* Ca2BiF(110) slab (P21/c, monoclinic), film 10.6 angstroms in thickness: SevenNet-l3i5 (machine-learned potential) γ_surf 0.45 J/m^2
* LaAlWO6 (P312): HSE06 theoretical bandgap energy 4.66 eV
* Ta2W3C5 (P-6m2): PET-MAD-S 1.6 (machine-learned potential) incompressibility 291 GPa
* Mg2NbAs3 (Cmc21, orthorhombic): PET-MAD-S 1.6+D3(BJ) (machine-learned potential) ΔHf -0.45 eV/atom
* VW3N4 (Pmm2), neutral C interstitial, 32-atom cell, from the pure elements: r²SCAN+SOC E_form 3.66 eV
* NaHClBr (Cm): r2SCAN theoretical direct band gap 5.329 eV
* CaY3, (0001) slab, ~11 Å thick ({0001} of the parent hexagonal lattice), outermost Ca replaced by La: HSE06 (remark: doubtful: this k-mesh is coarse for a metal) E_vac − EF 3.42 eV
* LaPtAuAl2, (100) slab, ≈9-Å-thick layer, indices in the ordered crystal's lattice basis: PBEsol DOS near EF (about ±0.2 eV) 0.627 states/eV per atom
* ordered Cd0.75Zn0.25Se0.5Te0.5 (Pm, monoclinic), S_Se center (next to 3 Cd and 1 Zn), 1 out of 8: r2SCAN substitution energy -0.06 eV
* Cd7S2Se3Te2 (Cm), Sb substituting for Te (site 2 of 2), 1 in 6: r²SCAN+D4 substitution energy 1.62 eV
* ordered LiAlSe1.5S0.5 (C2, monoclinic): BEEF-vdW E_mix (ref. LiAlS2 and LiAlSe2, both I-42d) 4.442 meV/atom
* WSeTe (Pmmn, orthorhombic), 2D form, 2L: HISS theoretical direct band gap 1.563 eV
* ThCd2(10-11) slab (P6/mmm, hexagonal), film 15.9 angstroms in thickness: mBEEF (remark: doubtful: it includes the strain energy of another functional's geometry) γ_surf 0.86 J/m^2
* Pd2AuTe6 (P-31m, trigonal), neutral H_i center, supercell of 27 atoms: LDA (remark: doubtful: the cells may differ in a second way, such as a distortion that only some of them made, so their differences needn't come from the stated change) DOS near EF (about ±0.4 eV) 0.491 states/eV per atom
* MgCdZnO3 (C2/m, monoclinic), neutral Zn_Cd center, 36-site supercell, all Δμ = 0 relative to the elemental phases: AM05 (remark: doubtful: it includes the strain energy of another functional's geometry) E_form -0.71 eV
* Ta2MoPd (P4/mmm, tetragonal): r2SCAN cell length a 3.255 angstrom, unit-cell parameter c 6.263 angstrom